First-principles data

Task: estimate the hybrid DFT (HSE06) result for C<sub>20</sub>H<sub>14</sub>ClNO<sub>2</sub> (space group P-1).
Answer: theoretical VBM–CBM gap 3.0 eV

Q: What does r2SCAN+rVV10 give for the rubidium scandium chromium telluride Rb<sub>3</sub>Sc<sub>3</sub>CrTe<sub>8</sub> (space group R-3m)?
A: The average volume per atom is 34 Å^3/atom.